{"compound": "amorphous InGaZnO4 (cooled at 270 K/ps)", "system": "In atom (bonded to 5 O; 3.43 Å from the defect) at an O vacancy holding two H (charge +2; as one H on metal and a hydroxyl; the missing O was bonded to 2 In and 2 Zn; nearest metals Zn at 1.7 Å, Zn at 1.9 Å, In at 2.9 Å, In at 3.4 Å and Ga at 3.5 Å)", "method": "HSE06 on r²SCAN geometries", "remark": "such values missed their lab check, which had only other elements; a learned potential made the glass; includes a lasting rearrangement of the glass; the sign means little, as η is near 1", "quadrupole coupling C_Q of ¹¹⁵In [MHz]": -237}